| crystal | space group | case | theory | remark | result |
|---|---|---|---|---|---|
| OH-terminated m-HfO2(-111) (terminal OH: 2.3 nm⁻², bridging OH: 2.3 nm⁻²) | - | N atom (bonded to H, and to O and 2 Hf of the surface) of intact adsorbed NH, coverage 0.76 per nm² | r2SCAN+rVV10 | - | bond length N-H 1.02 Å; bond length N-O (to the surface) 1.48 Å; shortest bond length N-Hf (to the surface) 2.16 Å; longest bond length N-Hf (to the surface) 2.31 Å; height above the adsorbate-free surface's top heavy atom -0.3 Å |
| hafnium zirconate | P-1, no. 2 | Cu-on-Hf substitution, an ordered alloy | DD-RSH-CAM | this charge state isn't settled | distance from the Cu atom to its nearest neighbour, O (charge +3) 1.83 Å; displacement of the Cu atom from the lattice site (charge +3) 0.64 Å |
| 4H-SiC | P63mc | Mg on Si's site next to interstitial O, 4H polytype, charge -1, spin 1/2, on the quasi-cubic site of Si, about Cs symmetry, nucleus: O with 1 C at 1.35 Å, 1 Si at 1.63 Å and 1 Mg at 1.94 Å, part of the defect, 1.35 Å from the atom with the most spin | PBEsol on HSE06 geometries | - | isotropic ¹⁷O hyperfine coupling a -18.0 MHz; axial ¹⁷O hyperfine coupling b (A∥ = a + 2b) -16.0 MHz; quadrupole coupling eQVzz/h of ¹⁷O -7.30 MHz; net spin on the atom (in its Voronoi cell) 0.093 electrons |
| rutile titanium(IV) oxide | P4_2/mnm, no. 136 | vacancy on the Ti sublattice, net spin 2 μB at charge 0 and 1 μB at charge -1 | DD-r2SCAN | one charge is never the lowest (negative U); depends on the cell's size | transition level above valence band (0/-1) 1.43 eV; transition level below conduction band (0/-1) 2.05 eV |
| polar Pca2₁ HfO2 containing La on 6.25% of cation sites together with compensating O-site vacancies on 1.56% of O sites | - | (111) film at -1% biaxial strain, one quasi-random Hf30La2O63 cell, uniform polarization reversal with oxygen crossing the cation planes, through Pbcm | HSE06 on r2SCAN+rVV10 geometries | not checked against measurements | switching barrier 173.0 meV per formula unit |
| c-diindium trioxide | - | F–Zr complex (F_i–Zr_In), charge +1, spin 1/2, on the In site with 6 O at a mean 2.19 Å, about C1 symmetry, nucleus: O with 2 In at 2.13 to 2.33 Å, 1 Zr at 2.14 Å and 1 F at 2.23 Å, with the most spin | r2SCAN on HSE06 geometries | a lower, rearranged state exists | quadrupole coupling eQVzz/h of ¹⁷O -11.3 MHz; net spin on the atom (in its Voronoi cell) 0.759 electrons |
| cubic Y2O3 | Ia-3 | F on O's site next to F on O's site, charge +1, spin 1/2, about C1 symmetry, nucleus: O with 4 Y at 2.19 to 2.33 Å, 2.19 Å from the atom with the most spin | PBEsol on HSE06 geometries | this charge is never the stable one | isotropic ¹⁷O hyperfine coupling a -13.9 MHz; axial ¹⁷O hyperfine coupling b (A∥ = a + 2b) -1.71 MHz; quadrupole coupling eQVzz/h of ¹⁷O -0.80 MHz; net spin on the atom (in its Voronoi cell) 0.044 electrons |
| monoclinic gallium sesquioxide | - | Ti–Li complex (Ti_Ga–Li_Ga), charge +1, spin 1, on the Ga site with 4 O at a mean 1.84 Å and the Ga site with 6 O at a mean 2.00 Å, about C1 symmetry, nucleus: Ti with 6 O at 1.75 to 2.21 Å, part of the defect, 4.55 Å from the atom with the most spin | HSE | not checked against measurements; the sign means little, as η is near 1 | quadrupole coupling eQVzz/h of ⁴⁷Ti 29.3 MHz; field-gradient asymmetry η 1 |
| (100)-oriented orthorhombic Hf0.5Zr0.5O2 on amorphous SiO2 | - | O atom (bonded to 1 Hf at 1.92 Å and 1 Zr at 1.97 Å with an angle of 118°; 2.6 Å from the defect's centre; 0.4 Å into the orthorhombic Hf0.5Zr0.5O2 from the interface) at an O vacancy (charge -2; 3.0 Å into the orthorhombic Hf0.5Zr0.5O2 from the interface) in a stack | HSE06 ΔSCF | atoms' shifts narrowly missed their lab check; one small model of the interface; the alloy is an ordered stand-in | core-level O 1s binding-energy shift (relative to the mean line inside the orthorhombic Hf0.5Zr0.5O2 without the defect) -1.45 eV |
| iridium interstitial in amorphous Na2Si2O5 | - | charge +2, mean over cells | r2SCAN+rVV10 on r2SCAN geometries | not checked against measurements; a learned potential made the glass; a lower path may be missing | barrier to migrate 10 Å from its lowest site 3.23 eV |
| CH3CH2CH2 adsorbed on Al-terminated Ni2Al3(10-11) | - | - | rev-vdW-DF2 | - | net Bader charge on the adsorbate -0.76 e; work function change on adsorption (one adsorbate per 1.21 nm²) -0.04 eV; highest harmonic wavenumber of the adsorbate 3000 cm-1 |
| the aqueous cleavage of the Ti-O bond of Ti(OSiH3)2(OH)-OSiH3 (a cluster model of a silicate of Ti) by HF with H3O⁺ | - | 3 further explicit waters, etchant at 1 mol/L, its parts already together, a path on which the metal first binds the new group | ωB97M-V/SMD//B3LYP-D4 | this method missed its lab check; the metal has fewer neighbors than in many solids, so may react far more easily than its film; the metal may hold too few waters; ωB97M-V's barriers on metals are below measured ones; forms with a further bridge, which can be much lower, were left out | gas-phase electronic part of the Gibbs energy barrier at 25 °C 27.5 kJ/mol; continuum solvation part of the Gibbs energy barrier at 25 °C 15.2 kJ/mol; zero-point part of the Gibbs energy barrier at 25 °C -4.1 kJ/mol; thermal enthalpy part of the Gibbs energy barrier at 25 °C -0.7 kJ/mol; entropic (-TΔS) part of the Gibbs energy barrier at 25 °C -0.5 kJ/mol |
| Ti5Si3 | P63/mcm | V on Ti's site, the lowest of the inequivalent sites, rich limits set by the pure elements or spontaneous vacancies, ignoring other compounds | PBEsol on r2SCAN geometries | not checked against measurements | solution energy (Ti-rich, V from bulk V) 0.08 eV; solution energy (Si-rich, V from bulk V) -1.26 eV |
| alpha-Al2O3 | R-3c | Si on Al's site next to interstitial H, net spin 0 μB at charge 0 and 1 μB at charge -1 | HSE | such values missed their lab check | relaxation energy (charge 0, from the geometry of charge -1) 1.77 eV; Huang Rhys factor (charge 0, from the geometry of charge -1) 24; effective phonon energy (charge 0, along the 0/-1 configuration coordinate) 68 meV; relaxation energy (charge -1, from the geometry of charge 0) 1.76 eV; Huang Rhys factor (charge -1, from the geometry of charge 0) 24; effective phonon energy (charge -1, along the 0/-1 configuration coordinate) 67 meV |
| MoCl4 adsorbed on Mo(110) precovered with 10.7 CO per nm² | - | 1.12 nm² cell | rev-vdW-DF2 | it may split as it lands; a ligand has nearly left the adsorbed molecule | shortest bond from adsorbate Cl to surface Mo 2.54 Å; longest Mo-Cl bond length within the adsorbate 2.87 Å |
| amorphous SiO2 (4.1 OH/nm²) | - | etch step (*O)2SiF(OH) + HF(g) + NH3(g) → (*O)2SiF2 + H2O(g) + NH3(g) (HF replacing OH, with NH3 as the proton's relay), at a site where one Si atom starts bonded to F at 1.59, O at 1.59, O at 1.61, O at 1.63 Å, 1.45 nm² cell | ωB97M-V//r2SCAN+rVV10 | r2SCAN+rVV10 missed its lab check on barriers; a higher saddle may lie on the way; a lower path may exist; one patch of a glass that a learned potential made; one site of one small amorphous model; the products lie above the transition state; the reference surface relaxed to a lower form; the saddle covers only a later part of the step; the surface is metastable, as it has a lower form | activation barrier (from the adsorbed state) 0.54 eV; transition-state energy (relative to the separated reactants) -0.95 eV; overall barrier (largest rise from any state to a later one, desorption included) 1.22 eV |
| oxygen vacancy (V_O) in amorphous tin zinc oxide with Sn:Zn = 1:2 | - | Fermi level at the conduction band minimum, against ½O2 | HISS | a learned potential made the glass; not checked against measurements; some of its traps are shallow in r2SCAN, and may ionise in a larger cell | standard deviation over sites of the formation energy (charge 0) 0.39 eV |
| tungsten monocarbide | P-6m2, no. 187 | WC-type structure, in compression along [2-1-10], other stresses relaxed | r²SCAN | the structure may change to another form before the highest stress; past the first instability in r2SCAN | distance between the W-C neighbours that the load stretches most (at 22% compressive strain) 2.182 Å; distance between the W-C neighbours that the load stretches most (at 23% compressive strain) 2.205 Å; distance between the W-C neighbours that the load stretches most (at 24% compressive strain) 2.228 Å; distance between the W-C neighbours that the load stretches most (at 26% compressive strain) 2.254 Å; distance between the W-C neighbours that the load stretches most (at 28% compressive strain) 2.269 Å; distance between the W-C neighbours that the load stretches most (at 30% compressive strain) 2.304 Å |
| Ti2N | P42/mnm | interstitial Ir | r²SCAN | not checked against measurements; a lower, disordered structure isn't counted | solution energy (against bulk Ir) 3.90 eV |
| aqueous conversion of [Ru(C2H3O2)2(OH)(H2O)3] (octahedral, doublet, ligand bound by 2 carboxyl O) to [Ru(C2H3O2)2(OH)(H2O)2] (octahedral, doublet, ligand bound by 3 carboxyl O) | - | balanced by liquid water; ligand, in any protonation state: acetate | PBE0-D3(BJ)/SMD//B3LYP-D4 with no outer waters | not checked against measurements | standard Gibbs energy change at 25 °C 19.8 kJ/mol |
| nickel adatom on copper (110) | - | - | transition-state theory on RPBE with r2SCAN+rVV10's prefactor | the same calculation in r2SCAN+rVV10 missed its lab check on barriers; the prefactor is assumed, and may be tenfold off | rate per path of exchange with a surface atom (25 °C) 3.1e+07 s⁻¹; rate per path of exchange with a surface atom (100 °C) 3e+08 s⁻¹; rate per path of exchange with a surface atom (250 °C) 4.1e+09 s⁻¹; rate per path of exchange with a surface atom (400 °C) 1.8e+10 s⁻¹ |
| added nitrogen atom in amorphous Ta50Si20N30 | - | in one cell, at the most stable site, with nearby atoms Ta 2.08, Ta 2.09, Ta 2.12, Ta 2.14, Ta 2.15 Å away, without zero-point energy | RPBE on rescaled r2SCAN geometries | not checked against measurements; a learned potential made the glass | solution energy at the most stable site (per atom, from N2 gas) -1.06 eV |
| amorphous oxide with a metal composition of In:Ga:Zn = 3:2:1 | - | O atom (bonded to 2 In, 1 Ga and 1 Zn; to 1 In, 1 Ga and 1 Zn without the defect; 3.68 Å from the defect) at an O vacancy holding one H (charge -1; as H on metal; the missing O was bonded to 1 In, 1 Ga and 1 Zn; nearest metals Zn at 1.9 Å, Ga at 1.9 Å, In at 2.2 Å, Ga at 3.2 Å and In at 3.7 Å) | HSE06 on r2SCAN geometries | such values missed their lab check; a learned potential made the glass; metals trap two of the electrons, and in HSE06 such forms are almost never as stable as charge +1 | quadrupole coupling C_Q of ¹⁷O -2.96 MHz |
| gas-phase insertion TaH3Cp2 + SiCl2 → TaH2(SiHCl2)Cp2 | - | - | PW6B95-D3(BJ)//ωB97X-D3(BJ) | the same calculation in ωB97M-V missed its lab check on activation energies | activation enthalpy at 298 K (from separated reactants, singlet path) -65.6 kJ/mol |